{"compound": "In-Ga-O in the amorphous phase (In:Ga at. ratio 3:1)", "system": "Ga atom (with a share of the trapped electrons; neighbours O at 1.86, 1.88 and 1.94 Å; nearest metal In at 2.66 Å; 1.47 Å from the defect) at an O vacancy (charge 0; the missing O was bonded to 3 In and 1 Ga; nearest metals Ga at 1.5 Å, In at 1.8 Å, In at 2.4 Å, In at 3.3 Å and Ga at 3.3 Å)", "method": "r2SCAN", "remark": "such values missed their lab check; a learned potential made the glass", "NQCC C_Q for Ga-71 [MHz]": -17.1, "asymmetry parameter η of the electric field gradient tensor": 0.84}
{"compound": "cubic indium sesquioxide", "system": "Li at an interstitial site (Liᵢ), atoms exchanged with reservoirs of the pure elements", "method": "HSE06", "remark": "a lower state may be missing; not checked against measurements", "energy of defect formation with the Fermi level at the gap centre [eV]": -2.41, "thermodynamically stable charge state at E_F = E_VBM + E_g/2 [e]": 1, "formation energy (charge +1, Fermi level at VBM) [eV]": -3.71}
{"compound": "gas-phase dissociative electron attachment e⁻ + IMe → C4H5N2 (SMILES C[N+]1=[C-][N]C=C1) + CH3⁻", "system": "parent molecule: 1,3-dimethylimidazol-2-ylidene", "method": "CCSD(T)//ωB97X-D3(BJ)", "remark": "not checked against measurements", "E_th (thermochemical, 0 K) [eV]": 3.19}
{"compound": "P in place of one Ni atom 1.4 Å below the Al-terminated NiAl(100) surface", "method": "RPBE on rescaled rev-vdW-DF2 geometries", "remark": "the same calculation in rev-vdW-DF2 missed its lab check on pure metals; metastable, as the impurity lies over 1 eV lower away from the site", "segregation energy ΔE_seg referenced to a like site 4.3 Å beneath the surface (negative values favour this site) [eV]": -0.52}
{"compound": "MgCl2(10-14)", "system": "reaction Mg(acnac)* + Cl* → Mg vacancy + MgCl(acnac)(g) (acnac = 4-iminopent-2-en-2-olate) at a top Mg atom (originally bonded to 5 Cl), 1.56 nm² cell", "method": "HSE06-D3(BJ)//r²SCAN+rVV10", "remark": "not checked against measurements", "desorption energy (E_des) of the etch product [eV]": 2.93}
{"compound": "amorphous Ta2O5 with 4.7 OH per nm²", "system": "reaction Ru(EtCp)2 → Ru(EtCp)* + EtCp* (Ru(EtCp)2 = bis(ethylcyclopentadienyl)ruthenium), 1.27 nm² cell, gas at 10 Pa", "method": "transition-state theory on optB88-vdW//r²SCAN+rVV10", "remark": "r2SCAN+rVV10 missed its lab check on sticking probabilities; a lower path may exist; one patch of a glass that a learned potential made; the slab has a lower form; with estimated vibrations", "lg(k/s⁻¹) for the reaction starting from the adsorbed state, 250 °C": -15.5}
{"compound": "gas-phase reaction SiH2Br2 + HF → SiH2FBr + HBr", "method": "PBE0-D3(BJ)", "reaction enthalpy at 298 K [kJ mol⁻¹]": -36.0, "entropy change of the reaction at 298 K and 1 bar [J/(mol K)]": 7}
{"compound": "one Xe atom on free-standing monolayer h-BN with a four-atom hole (one N and its three neighbours) whose 6 rim atoms are replaced by O", "system": "permeation TS", "method": "r²SCAN+rVV10", "harmonic wavenumber ν̃ of the highest-frequency guest mode (rigid membrane) [1/cm]": 159, "wavenumber of the guest's 2nd highest vibration in the harmonic approximation (sheet immobilised) [1/cm]": 152}
{"compound": "amorphous InGaZnO_x (In/Ga/Zn molar ratio 1/3/2)", "system": "O atom (bonded to 3 In and 1 Ga; 3.41 Å from the defect) at interstitial H (charge -1; as H on metal; nearest metals Zn at 1.7 Å, In at 1.8 Å, Ga at 2.8 Å, In at 3.2 Å and Zn at 3.2 Å)", "method": "r2SCAN", "remark": "not checked against measurements; a learned potential made the glass; the structure isn't a minimum in HSE06; usually not the lowest form at this charge; without the cell's charged background, about 0.2 eV higher per unit of positive charge; with the core hole its sign may differ", "O 1s binding energy shift in the initial-state approximation, relative to the O mean in the pristine film [eV]": -0.01, "initial-state O 1s core-level binding energy shift relative to the same atom in the defect-free structure [eV]": 0.27}
{"compound": "α-aluminium oxide", "space_group": "R3̄c, #167", "system": "Cu at an interstitial site (Cuᵢ), in the q = +1 charge state", "method": "r2SCAN", "remark": "rough, as an atom is too loosely held to be harmonic", "Cu–O stretching force constant for the 6 nearest O neighbors [eV/Å²]": 4.8, "Cu–Al stretching force constant for the 2 nearest Al neighbors [eV/Å²]": 8.9}
{"compound": "wurtzite Al₀.₇₅Sc₀.₂₅N co-doped with Zn (4.17% of cation sites) and Zr (4.17% of cation sites)", "system": "zero pressure, one Al₃₂Sc₁₂Zr₂Zn₂N₄₈ SQS", "method": "r²SCAN+rVV10", "remark": "not checked against measurements", "unit-cell parameter a [Å]": 3.250, "c lattice parameter [Å]": 5.014}
{"compound": "H-capped silicon (100)-(2×1) surface, one H on each atom of the dimers", "system": "reaction Si-H* + TiBr4 → Si-TiBr3* + HBr, 1.18 nm² supercell", "method": "HSE06-D3(BJ)//r²SCAN+rVV10", "remark": "not checked against measurements", "reaction energy with the products still adsorbed, referenced to the separated reactants [eV]": 0.47, "energy of the separated products relative to the separated reactants [eV]": 0.74, "E_des of the gaseous product [eV]": 0.27}
{"compound": "zinc-blende GeSi", "system": "F at an interstitial site (Fᵢ)", "method": "DD-RSH-CAM", "d_min(F–Si), q = +1 [Å]": 1.68, "d_min(F–Si), q = -1 [Å]": 1.75}
{"compound": "cubic IrAl", "space_group": "Pm3̄m, #221", "system": "freestanding 1.06 nm (110) film, 5 atomic planes, ordered array of 7.9 O adatoms per nm² on the upper surface", "method": "PBEsol on rescaled r²SCAN geometries", "remark": "not checked against measurements", "surface binding energy per adsorbed O atom with respect to ½ O₂ (negative if favourable, not ZPE-corrected) [eV]": -3.00}
{"compound": "a-SiO₂ (4.1 OH/nm²)", "system": "band of the Si-O stretch of OH bonded to Si (mixed with the motion of the slab's own bonds; one mode per cell) at the reacting site before the step O-H* + SiMe3(OEt) → O-SiMe3* + EtOH, cell area 1.5 nm²", "method": "rev-vdW-DF2", "remark": "one small patch, and a learned potential made the glass", "average length of the stretching bonds [Å]": 1.649}
{"compound": "a-Si:H supercell of composition H₁₂Si₁₀₈ (hydrogen atomic fraction 10%)", "system": "reaction Si-Si + H2 → Si-H + H-Si of one molecule with one Si-Si bond, at one 2.44 Å bond picked as typical, with the attacked Si bonded to 4 Si, and the leaving Si to 4 Si at angles of 99°, 107° and 132° to the bond, before the molecule comes", "method": "r²SCAN+rVV10", "remark": "a learned potential made the glass", "Bader charge on the attacked Si atom [e]": -0.02, "Bader charge on the leaving Si atom [e]": -0.04}
{"compound": "CH₂C(CH)CH₂ adsorbed on CsCl-type RuSi(110) with Ru/Si termination", "method": "rev-vdW-DF2", "net charge of the adsorbed species by Bader analysis [e]": -1.00, "ΔΦ_ads at an area of 0.97 nm² per adsorbate [eV]": -0.55, "highest harmonic vibrational frequency of the adsorbate [1/cm]": 3107}
{"compound": "gaseous CBr2I", "system": "name: dibromoiodomethyl radical", "method": "PBE0-D3(BJ)//ωB97X-D3(BJ)", "adiabatic ionization energy [eV]": 7.69}
{"compound": "amorphous Si₃N₄ with 4.3×10¹⁴ cm⁻² NH₂ and 4.3×10¹⁴ cm⁻² NH", "system": "bis(ethylcyclopentadienyl)ruthenium adsorbed on a full inhibitor layer of pivalic acid (bound by tBuCOOH + NH2* → C5H9O2* + NH3; 3.4 per nm²), 1.16 nm² supercell", "method": "r²SCAN+rVV10", "remark": "one patch of a glass that a learned potential made; the slab has a lower form", "nearest-neighbour distance from the molecule's C to inhibitor H [Å]": 2.60, "height of the precursor's Ru relative to the undisturbed layer's topmost non-H atom [Å]": 3.2, "net Bader charge of the adsorbed molecule [e]": 0.00}
{"compound": "reactant complex of the gas-phase ligand exchange RhCp(CO)2 + AlH3 → RhH(CO)2 + AlH2Cp", "system": "singlet spin state", "method": "PBE0-D3(BJ)//ωB97X-D3(BJ)", "remark": "not checked against measurements", "H_rel (298 K, separated reactants as zero) [kJ mol⁻¹]": -70.1}
{"compound": "gaseous RuHBr2", "method": "PBE0-D3(BJ)", "electric dipole moment [D]": 0.44, "energy of the highest occupied molecular orbital [eV]": -7.83, "theoretical E_gap (HOMO-LUMO) [eV]": 3.84, "zero-point energy (ZPE) [kJ mol⁻¹]": 20.1, "absolute entropy at 298 K (standard state) [J/(mol K)]": 339, "harmonic vibrational frequency of the most intense IR band [1/cm]": 328}
{"compound": "two-atom system of uncharged Ca and Cr in free space", "system": "b = 0 trajectory on the lowest electronic state found, as a function of relative translational energy", "method": "scalar-relativistic MP2", "remark": "not checked against measurements", "distance of closest approach at 1 eV [Å]": 2.285, "distance of closest approach at 30 eV [Å]": 1.185, "distance of closest approach at 100 eV [Å]": 0.917, "distance of closest approach at 300 eV [Å]": 0.697, "distance of closest approach at 1000 eV [Å]": 0.4893, "distance of closest approach at 3000 eV [Å]": 0.3274}
{"compound": "bare Mo(110) versus amorphous Ta2O5 with 4.7 OH per nm²", "system": "initial uptake of MoCl5 after the inhibitor butylphosphonic acid (100 Pa; a full layer wherever it stays), precursor at 10 Pa", "method": "transition-state theory on rev-vdW-DF2//r²SCAN+rVV10 (no better than guessing on published processes)", "remark": "this method missed its lab check on sticking probabilities; first steps on ideal surfaces, not a film's selectivity; one patch of a glass that a learned potential made; the slab has a lower form; this approach missed its lab check on selectivity; uptake on Ta2O5 may be too high", "lg of the substrate-to-substrate uptake rate ratio, Mo(110) divided by Ta₂O₅, T = 250 °C": -18.9}
{"compound": "Co6 cluster adsorbed on clean ZrN(100)", "system": "adsorbed without reacting with the surface", "method": "RPBE", "remark": "the same calculation in r2SCAN+rVV10 missed its lab check; the flat form isn't level", "energy of the heaped or upright form less the flat-lying form [eV]": -0.76}